## reaction Al(CH3CH(CH2)CH3)(EtCp)* → Al(CH3CH(CH2)CH3)* + (EtCp)* on Al/Co-terminated CoAl(110)
harmonic transition-state theory on RPBE//rev-vdW-DF2 results
remark: the program warned about an electronic state
log10 k_fwd (s⁻¹) at 200 °C: 11.6
log10 k_fwd (s⁻¹) at 300 °C: 11.9
log10 k_fwd (s⁻¹) at 400 °C: 12.1

## the gas-phase dissociation SnF4(py) → SnF4 + pyridine, py: pyridine
B2GP-PLYP-D3(BJ)//ωB97X-D3(BJ) results
remark: not checked against measurements
dissociation energy at 0 K: 1.35 eV

## orthorhombic nickel monosilicide (Pnma, #62), free-standing (100) nanofilm (thickness 0.77 nm), 12 atomic layers, Si termination top and bottom, bulk-truncated d12(Si–Ni) = 0.87 Å, ordered O adatoms (5.4 nm⁻²) on the top face only
DFT (r2SCAN) results
remark: this method missed its lab check on elements' work functions
work function Φ averaged over both faces: 5.48 eV

## SiO2 (amorphous, Si-CH3 coverage 4.1 nm⁻²), N atom (in F2N; bonded to 2 F, and to C of the surface) of reacted NF3 (split into CH3F2N (with CH3 from the slab, with no bond to the surface) and F (on Si)), adsorbed at a surface density of 0.69 × 10¹⁴ per cm²
HSE06 ΔSCF on r2SCAN+rVV10 geometries results
remark: not checked against measurements; one small patch, and a learned potential made the glass; other products may be lower
nitrogen 1s core-electron binding energy shift (ΔCEBE) from N bonded to 3 F in gaseous NF3: -4.46 eV

## N site occupied by O in a stack of amorphous HfO2 between two TiN(001) contacts, outermost electrode layer at interface 1, site coordinated by 5 Ti, 8.6×10¹³ cm⁻²
DFT (PBEsol) results
remark: one site in one model; not checked against measurements
ΔEf at the gate-electrode Fermi level, O2 and N2 molecules as references: -2.30 eV

## single Ti adatom on a freestanding 1T-ZrSe2 monolayer
hybrid DFT (HSE06) results
remark: may be a broken-symmetry spin state; such sites, shapes and spins missed their lab check
total magnetic moment (spin only) in charge state -2: 0.0 μB

## GaN (wurtzite), Hf content 18.8% of cation sites, compensating cation vacancies 6.25% of cation sites, stress-free, one Ga36Hf9N48 SQS, most favourable unconstrained ferroelectric reversal path identified in a cell of 48 f.u.
r2SCAN+rVV10 results
cell volume per cation at the saddle point: 24.33 Å^3
c/a (TS): 1.612
calculated electronic band gap (at the transition state): 1.37 eV

## gaseous SiEt(OMe)3, name: ethyltrimethoxysilane
B2GP-PLYP-D3(BJ)//ωB97X-D3(BJ) results
remark: not checked against measurements
vertical ionization potential: 9.94 eV
adiabatic ionisation potential (AIP): 8.88 eV